Computed values

Q: What does HSEsol give for Ga3AlSiO8 [No. 8] (remark: doubtful: it includes the strain energy of another functional's geometry)?
A: The ΔH_mix relative to Al4SiO8 (C2/m) and Ga4SiO8 (C2/m) is -4.260 meV atom⁻¹.